Calculated properties

At the HSE06 level, N on P's site next to interstitial H in zinc-blende InP in F-43m (charge 0, spin 1/2, about C3v symmetry, nucleus: P with 4 In at 2.55 to 2.56 Å, 6.34 Å from the atom with the most spin, mean of 3 alike) shows a spin density integrated over the atom's Voronoi cell of 0.016 electrons, a s-projected spin magnetization within the atom's PAW sphere of 0.003 electrons and a p-projected spin magnetization within the atom's PAW sphere of 0.008 electrons.
At the r2SCAN level, polar o-ZrO$_{2}$ co-doped on the cation sublattice with Sc (6.25%) and W (3.12%) (stress-free, one quasi-random Zr29Sc2WO64 cell, lowest unconstrained path found for polarization reversal in 32 formula units) (remark: not checked against measurements) shows an energy barrier for polarization reversal of 28.4 meV per formula unit.
At the PBEsol level, the band of the N-H stretch of NH bonded to C and two W (one mode per cell) at the reacting site after the step aniline → NHPh* + H* (aniline dissociates at a bond to H) on W(110) (clean) (1.1 nm² cell) (remark: such values missed their lab check in r2SCAN+rVV10; the product may have lower forms) shows a harmonic frequency of 3353 cm⁻¹.
According to DD-PBE0 on HSE06 geometries, substitutional Tc on the Si site in β-silicon nitride (charge 0, spin 1/2, about Cs symmetry, nucleus: Si with 4 N at 1.72 to 1.73 Å, 5.32 Å from the atom with the most spin, mean of 2 alike) has a spin density integrated over the atom's Voronoi cell of 0.001 electrons.